Crystal; Symmetry; System; Method; Result; measured
FFeO; Pmn21; -2.4% (001) biaxial strain; DFT-r2SCAN; "lattice constant a 2.941 Å; lattice constant b 4.520 Å; lattice constant c 4.816 Å; density 4.713 g/cm³; mean distance to the nearest neighbour 1.922 Å; shortest distance from O to its first shell of neighbours 1.847 Å"; unstrained FFeO (rutile, P42/mnm): density 4.58 g/cm³ (X-ray density, X-ray cell)
CdSe; -; sheet; DFT-HSE06; electron affinity 4.41 eV; -